## ordered In₀.₅Al₀.₅F₃(100) surface in Fm3̄m
r2SCAN results
γ_surf: 0.87 J m⁻²